Computed values

With r2SCAN ΔSCF on r2SCAN+rVV10 geometries, we obtain for a C atom (bonded to 3 H and C; 4.4 Å above the adsorbate-free surface's top heavy atom) of intact adsorbed acetylacetone (enol) on hydroxylated m-HfO₂(001) slab with 7.6 bridge-bonded OH per nm² of surface (surface coverage 0.95 nm⁻²) (remark: its lab check passed, but had no case like this; at best metastable, as a reacted form is lower) a C 1s core-level binding energy (CLBE, from the surface's pre-adsorption vacuum level, aligned to one measured peak) of 290.94 eV.
With LAK on r2SCAN geometries, we obtain for an O atom (bonded to 1 In, 1 Ga and 1 Zn at 1.88 to 2.04 Å) in amorphous In-Ga-Zn oxide (In:Ga:Zn = 1:4:1) (defect-free, quenched sample 7) (remark: such values missed their lab check; a learned potential made the glass) a ¹⁷O C_Q of 3.95 MHz.
With CCSD(T) with measured sublimation enthalpies, we obtain for the reaction NiCp(NO)(g) + HCHO(g) → Ni(s) + 5/2 C2H2(g) + CO(g) + H2(g) + NO(g) a ΔH_rxn(298 K) of 5.37 eV.
With r2SCAN, we obtain for cubic HfN in #225 (tensile axis ∥ [110], all other σij = 0) an elastic strain energy per atom under a tensile strain of 15% of 236.0 meV per atom and an elastic strain energy per atom under a tensile strain of 17.5% of 305.1 meV per atom.
With r2SCAN, we obtain for Li migration by the vacancy mechanism in ScAl in Pm-3m (on Sc's site, paired with a vacancy of Sc) a net atomic charge of Li from Bader analysis, lowest-energy state of 0.84 e, a magnetic moment of Li in the lowest-energy state of 0 μ_B, a defect-induced volume change upon relaxation, lowest-energy state of -17.0 Å3, a shortest Li–Al interatomic distance in the most stable configuration of 2.74 Å and a shortest Li–Sc interatomic distance in the most stable configuration of 3.31 Å.
Calculations on decomposition of adsorbed CCCH₂CC(O)O to adsorbed CCH₂CC(O)O and adsorbed atomic carbon on the Ir(100) surface with r2SCAN+rVV10//rev-vdW-DF2 (remark: the same calculation in rev-vdW-DF2 missed its lab check) yield an activation energy (Ea) relative to the adsorbed reactant state of 0.82 eV.
Calculations on a Ga atom (with a share of the trapped electrons; neighbours O at 1.84, 1.91 and 1.96 Å; nearest metal Ga at 2.54 Å; 3.81 Å from the defect) at an O vacancy holding one H (charge -1; as H on metal; the missing O was bonded to 2 In and 2 Ga; nearest metals Ga at 1.7 Å, Ga at 1.9 Å, In at 2.9 Å, In at 3.4 Å and In at 3.4 Å) in a-InGaZnO (In:Ga:Zn = 3:2:1) with r2SCAN (remark: not checked against measurements; a learned potential made the glass; it may ionize in a larger cell; metals trap two of the electrons, and in HSE06 such forms are almost never as stable as charge +1; includes a lasting rearrangement of the glass; without the cell's charged background, about 0.2 eV higher per unit of positive charge; with the core hole its sign may differ) yield a Ga 1s binding energy shift in the initial-state approximation, relative to the Ga mean in the pristine film of 0.12 eV and an initial-state contribution to the Ga 1s binding energy shift, referenced to the same atom with no defect present of -0.14 eV.
Calculations on a Ga atom (bonded to 4 O; 2.87 Å from the defect) at interstitial H (charge -1; as H on metal; nearest metals In at 1.7 Å, Ga at 2.4 Å, Ga at 2.9 Å, In at 2.9 Å and In at 3.2 Å) in a-InGaZnO (In:Ga:Zn = 3:1:1) with r2SCAN (remark: such values missed their lab check; a learned potential made the glass; usually not the lowest form at this charge) yield a C_Q(⁷¹Ga) of -12.2 MHz and an EFG asymmetry parameter η of 0.52.
With HSE06, we obtain for interstitial Si near the interface of SiO2 on Si(001) (model 3) (4.2 Å from interface 1 on the a-SiO₂ side, q = +2: 4 O neighbours, q = 0: 3 O + 1 Si neighbours) (remark: one site in one model; the defect moves or rebonds away from this site; this method missed its lab check) an a_iso (29Si, atom with the most spin, q = +1) of -745.4 MHz.
Calculations on the scandium–manganese complex (Sc_Ga–Mn_Ga) in wurtzite GaN in #186 (charge +1, spin 3/2, about Cs symmetry, nucleus: Sc with 4 N at 2.04 to 2.12 Å, part of the defect, 3.16 Å from the atom with the most spin) with HSE06 (remark: not checked against measurements; the sign means little, as η is near 1) yield an eQV_zz/h at the ⁴⁵Sc nucleus of 6.02 MHz and an EFG asymmetry parameter η of 0.92.
With HSE06, we obtain for Ta on Hf's site near the interface of amorphous HfO2 on amorphous SiO2 (0.1 Å into the amorphous HfO2 from interface 2, at a site bonded to 7 O) (remark: one site in one model; a metastable level; the glass itself may hold the carrier; includes a wider rearrangement of the stack; not converged with the cell's size; this method missed its lab check) a charge transition level above the a-HfO₂ VBM for -2 → -3, at the fixed geometry of the initial charge state of 5.61 eV, a Franck-Condon shift in the final state of the -2 → -3 charge transition of 0.99 eV, a charge transition level above the a-HfO₂ VBM for -3 → -2, at the fixed geometry of the initial charge state of 3.58 eV, a Franck-Condon shift in the final state of the -3 → -2 charge transition of 1.04 eV and a total mass-weighted displacement, -2/-3 of 2.6 amu^½ Å.
With BEEF-vdW on rev-vdW-DF2 geometries, we obtain for an ordered monolayer of the alcohol C18H38O (R-OH → RO* + ½ H2, R = octadecyl) on adsorbate-free Al(111) surface (remark: this kind of calculation missed its lab check) a surface density that minimises the energy per adsorbed molecule (3.63, 4.15 and 4.84 compared) of 3.63 molecules/nm².
With rev-vdW-DF2, we obtain for Al(CH₃)₃ on Al/Sc-terminated Al₃Sc(111) with 4.3 preadsorbed N(CH₃)₂ per nm² (A = 1.16 nm²) (remark: this method missed its lab check on clean surfaces; the surface itself rearranges) an adsorption energy, with more negative values meaning stronger binding of -0.87 eV.
With HSE06 on r2SCAN+rVV10 geometries, we obtain for Si-doped 2H-WSe₂ (P63/mmc) with 2.08% of Se sites substituted (6.7×10²⁰ cm⁻³) (non-SOC calculation, bulk layered phase, ordered array of charge-neutral dopants, undoped lattice constants from r2SCAN+rVV10) (remark: not checked against measurements) a calculated mean height above the valence band edge of the impurity band in the forbidden gap of 1.09 eV, a calculated energy of the in-gap impurity band bottom with respect to the valence band edge of 1.07 eV, a calculated upper limit of the impurity-induced band of gap states above the valence band maximum (VBM) of 1.23 eV, an in-gap impurity band filling of 0.0 %, a dopant (Si) contribution to the in-gap defect band of 27 % and a contribution of the atoms neighboring Si to the in-gap impurity band of 24 %.
With HSE06, we obtain for a zirconium substitutional on gallium (Zr_Ga) in ZB GaAs (lowest-energy structure taken separately for each charge) a relaxation volume of the defect with charge 0 of 13.8 Å3, a (dE_f/dε_∥)_min over orientations, (001) biaxial strain, tension positive, q = 0 of -85 meV/%, a largest (most positive or least negative) strain derivative of the formation energy among defect orientations, (001) biaxial tension, q = 0 of -44 meV/%, a lowest slope of formation energy vs. tensile strain among defect orientations, uniaxial stress along [110], charge 0 of -42 meV/% and a strain derivative of the defect formation energy for uniaxial stress along [110] (tensile strain positive), charge state 0, maximum over defect orientations of -21 meV/%.
Calculations on the reaction H2* → 2 H* on Si-terminated TaSi2(10-12) precovered with 9.2 Cl per nm² (1.53 nm² cell) with harmonic transition-state theory on optB88-vdW//rev-vdW-DF2 (remark: the same calculation in rev-vdW-DF2 missed its lab check on clean surfaces' barriers; the surface itself rearranges; the layer rearranges into a lower form than its reference; the layer has a lower arrangement that the search missed; counts from the reactant's rearranged layer; the top may be too high, as its layer is in a higher form than the reactant's; may include a further rebuilding of the surface; the layer is metastable; getting through the layer probably has a higher barrier) yield a log10 of the forward rate coefficient in s⁻¹ at 200 °C of 3.6, a log10 of the forward rate coefficient in s⁻¹ at 300 °C of 4.6 and a log10 of the forward rate coefficient in s⁻¹ at 400 °C of 5.3.
Calculations on vacancy-mediated palladium diffusion in hexagonal MoC in #187 (substitutional on the C site, paired with V_C) with RPBE on r2SCAN geometries (remark: the same calculation in r2SCAN missed its lab check; an upper bound) yield an activation energy of diffusion at a fixed vacancy concentration of 1.94 eV.
Calculations on the zinc–carbon complex (Zn_Al–C_O) in sapphire (Al₂O₃) (charge +2, spin 1/2, about C1 symmetry, nucleus: O with 1 C at 1.41 Å and 2 Al at 1.88 to 1.98 Å, 1.41 Å from the atom with the most spin) with r2SCAN on HSE06 geometries (remark: in a test radical the isotropic part was over 25% off the all-electron value) yield a ¹⁷O Fermi contact term of -17.2 MHz and an anisotropic part b of the ¹⁷O hyperfine interaction (A∥ = a_iso + 2b) of -14.7 MHz.
Calculations on the water-solvated [WO(C₂H₃O₂)(OH)₂(H₂O)₂] complex (distorted octahedral, doublet, ligand bound by 1 carboxyl O; ligand, in any protonation state: acetate) with B3LYP-D4/C-PCM with no outer waters yield a highest normal-mode frequency (harmonic) of 3820 cm^-1.
Calculations on the reaction AlH(CH3)2* → AlH(CH3)* + CH3* on Al-terminated γ-TiAl(110) precovered with 7.3 I per nm² (A = 1.37 nm²) with harmonic transition-state theory on RPBE//rev-vdW-DF2 (remark: the surface itself rearranges; the layer rearranges into a lower form than its reference; an adsorbed state may be short-lived; the layer has a lower arrangement that the search missed; the barrier may be too high, as the path starts above the reactants' lowest state; counts from the reactant's rearranged layer; the top may be too high, as its layer is in a higher form than the reactant's; the search may have missed a lower arrangement of the layer; may include a further rebuilding of the surface; no saddle was found on the path) yield a log10 of the forward rate coefficient in s⁻¹ at 200 °C of -3.5, a log10 of the forward rate coefficient in s⁻¹ at 300 °C of -0.6 and a log10 of the forward rate coefficient in s⁻¹ at 400 °C of 1.5.
Calculations on the splitting of surface-bound NbBr₅ into adsorbed NbBr₄ and one bromine adatom on the silicon-terminated (10-12) face of NbSi₂ precovered with 9.8 hydrogen atoms per square nanometer (A = 1.53 nm²) with optB88-vdW//rev-vdW-DF2 (remark: the same calculation in rev-vdW-DF2 missed its lab check on clean surfaces' barriers; the surface itself rearranges; the layer rearranges into a higher form than its reference, and a lower one may exist; it may split as it lands) yield an activation energy (Ea) relative to the adsorbed reactant state of 0.12 eV.
With LAK on r2SCAN geometries, we obtain for an O atom (bonded to 2 In and 1 Zn at 1.92 to 2.21 Å) in amorphous In-Zn oxide (In:Zn = 5:1) (defect-free, quenched sample 6) (remark: such values missed their lab check; a learned potential made the glass) a ¹⁷O C_Q of 1.91 MHz.
With PBEsol (partly with r2SCAN force constants) + T-matrix and Boltzmann transport, we obtain for a copper substitutional on gallium (Cu_Ga) in zinc-blende GaSb in #216 (defects of charge -2, ignoring scattering from mobile carriers) (remark: the same calculation in r2SCAN missed its lab check on dopants that give free carriers; the defect's scattering is probably a little low; the host's gap nearly or wholly closes in this functional) a lattice contribution to the thermal conductivity at 300 K with 1 × 10¹⁷ defects per cm³ of 29.9 W m-1 K-1, a 300 K lattice thermal conductivity at a defect density of 1E18 cm-3 of 29.9 W m-1 K-1, a phonon thermal conductivity at 300 K and a defect density of 1 × 10¹⁹ cm⁻³ of 29.2 W m-1 K-1, a κ_latt(300 K) at a defect concentration of 1×10²⁰ cm⁻³ of 24.4 W m-1 K-1 and a 300 K lattice thermal conductivity at a defect density of 1E21 cm-3 of 13.3 W m-1 K-1.
With HSE06 + a hydrogenic model with r2SCAN's band mass, we obtain for Si on Al's site in Al8SbAs7 in F-43m (an ordered alloy, on the 16e site with 3 As + 1 Sb neighbours at a mean 2.49 Å) (remark: this method missed its lab check) a transition level ε(1+/0) measured from the VBM of 1.63 eV and a transition level ε(1+/0) measured down from the CBM of 0.03 eV.